Simulation summary

Compound, Case, Theory, Remark, Zinc-67 isotropic hyperfine constant [MHz], Smallest-magnitude principal component of the zinc-67 hyperfine interaction [MHz], Principal value of A(⁶⁷Zn) with the second-largest magnitude [MHz], Zinc-67 principal hyperfine parameter A of largest magnitude [MHz]
amorphous InGaZnO₄ with a low mass density of 5.24 g cm⁻³, "Zn atom (neighbours O at 1.86, 1.91, 2.02 and 2.24 Å; nearest metal Zn at 2.73 Å; 2.26 Å from the defect) at an O vacancy (charge +1; the missing O was bonded to 2 In and 2 Zn; nearest metals In at 1.8 Å, In at 2.1 Å, Zn at 2.2 Å, Zn at 2.3 Å and Ga at 3.4 Å)", DFT (r2SCAN), not checked against measurements; a learned potential made the glass; the isotropic part lacks core polarization; this form is never the stable one in HSE06, -7.9, -5.6, -7.2, -10.8